[GGA-PBE] half-Heusler TiNiSi, (110) slab, 9.9-Å-thick slab: E_surf = 2.3 J/m²
[revPBE] HfO2 (space group P4_2/nmc), (100) slab, 7.2-Å-thick slab (remark: doubtful: it includes the strain energy of another functional's geometry): E_surf = 0.8 J/m²
[PET-MAD-S 1.6 (machine-learned potential)] Mg3Bi (space group Pm-3m), (111) slab, 13.2-Å-thick slab: E_surf = 0.5 J/m²
[SevenNet-l3i5 (machine-learned potential)] GaAlInP3 (space group P3m1), (11-20) slab, 5.9-Å-thick slab: E_surf = 0.7 J/m²
[PET-OMAD-S (machine-learned potential)] NbW2Si6 (space group Fmmm), (001) surface, 13.7 Å film: E_surf = 2.3 J/m²
[GGA-PBE] B2 MgY, (110) slab, 10.8-Å-thick slab: E_surf = 1.0 J/m²
[GGA-PBEsol] In5N2P2As (space group I-4m2), (100) slab, 3.9-Å-thick slab: E_surf = 0.5 J/m²
[SevenNet-0 (machine-learned potential)] WMo (space group Cmmm), (100) surface, 4.8 Å film: E_surf = 4.3 J/m²
[SevenNet-l3i5 (machine-learned potential)] TiNbRu4Al2 (space group R-3m), (10-10) slab, 5.0-Å-thick slab: E_surf = 2.4 J/m²
[MACE-MPA-0 (machine-learned potential)] Co2PtNi2 (space group R3m), (11-20) surface, 7.7 Å film: E_surf = 2.2 J/m²
[PET-MAD-S 1.6 (machine-learned potential)] AuCdSn2 (space group P-3m1), (10-10) slab, 3.9-Å-thick slab: E_surf = 0.5 J/m²
[GGA-PBE] Cu2Zn (space group I4/mmm), (100) surface, 3.9 Å film (remark: doubtful: it includes the strain energy of another functional's geometry): E_surf = 1.4 J/m²
[MS2] α-cristobalite SiO2 (space group P41212), (100) surface, 5.0 Å film (remark: doubtful: it includes the strain energy of another functional's geometry): E_surf = 0.8 J/m² [measured: SiO2 (amorphous, fused silica): mean surface energy 0.3 J/m² (approximate, solid-vapour)]
[r²SCAN] tetragonal double perovskite Sr2GaSbO6, (100) slab, 11.0-Å-thick slab: E_surf = 1.4 J/m²
[GGA-PBEsol] CdHg2Te3 (space group Imm2), (010) slab, 20.7-Å-thick slab: E_surf = 0.2 J/m²
[PET-OMat-S+D3(BJ) (machine-learned potential)] BiSbSe3 (space group Cc), (010) slab, 11.2-Å-thick slab: E_surf = 0.3 J/m²